First-principles data

formula & system & functional & remark & hole mass (harmonic mean over directions) [m_e] \\
\hline
MgSnBr6 & two-dimensional crystal & PBE & doubtful & 2.458 \\